DFT results

According to DFT (PBEsol), Ti3WAl2 (P4/mmm) has a mean atomic volume of 15.8 Å³ per atom.
According to HSE06+D3, C2Br3N (Cmc21) (under 3 GPa pressure) has a D_calc of 3.726 g/cm^3, a nearest-neighbor distance averaged over all atoms of 1.588 angstrom and a mean first-shell distance at the Br site of 1.926 angstrom.
At the OFR2 level, YbAu2 (P6/mmm) shows an electronic DOS in a window of about ±0.2 eV centered on the Fermi energy of 0.256 states/eV per atom and a mean carrier speed at the Fermi energy of 9.457 10⁵ m/s.
At the DFT (PBEsol) level, Nb5Ni2 (I4/mmm) shows a minimum optical phonon frequency ω_min at the Γ point (imaginary modes negative) of 71.27 cm^-1.
According to MACE-MPA-0 (machine-learned potential), CaCoRuGe2 (I-4m2) has an E_f of -0.51 eV/atom.
According to RS-DDH, Au2TeBr6 (R-3) has a calculated bandgap energy of 2.12 eV.
According to rVV10, C18H16Cl2N4O2Se2 (P-1) has a CBM effective mass of 2.21 m_e.
According to DFT (r2SCAN), FeTi2Si2 (C2/m) (-2% biaxial strain parallel to (001)) has an electronic DOS in a window of about ±0.2 eV centered on the Fermi energy of 0.478 states/eV per atom, a strain energy per atom of 13.98 meV/atom and a mean in-plane stress σ_∥ (positive = tensile) of -8.073 GPa.
At the AM05 level, Mn3ZnC2 (P63/mmc) (without spin polarization) (remark: doubtful: it includes the strain energy of another functional's geometry) shows an energy relative to the FM-initialized state of 142.7 meV per Mn atom.
At the PET-MAD-S 1.6+D3(BJ) (machine-learned potential) level, ScSiSe3 (R-3) (+3% biaxial strain parallel to (0001)) shows a strain energy per atom of 16.12 meV/atom and a mean in-plane stress σ_∥ (positive = tensile) of 3.459 GPa.
At the PET-OMat-S (machine-learned potential) level, Mn2Au4Pd3 (C2/m) (remark: not the ground state) shows a mean atomic volume of 16.3 Å³ per atom.
At the DFT (PBEsol) level, RuBiO3 (Pm-3m) (in the CrBiO3 lattice) shows an electronic DOS in a window of about ±0.4 eV centered on the Fermi energy of 0.749 states/eV per atom.
At the DFT (r2SCAN) level, HfCo2P2 (P-3m1) shows a mean atomic volume of 13.6 Å³ per atom.
According to WC, SrAuO2 (C2/m) (-1.5% strain along [010], no Poisson relaxation) (remark: doubtful) has a hole eff. mass (directional harmonic avg.) of 1.358 m_e.
At the PET-OMAD-S (machine-learned potential) level, HfNb3O8 (R-3m) (-1% biaxial strain in the (0001) plane) shows a strain energy per atom of 2.082 meV/atom and a mean in-plane stress σ_∥ (positive = tensile) of -3.348 GPa.
According to mBJ, Pb2AlTaO6 (Fm-3m) has a calculated bandgap energy of 3.81 eV.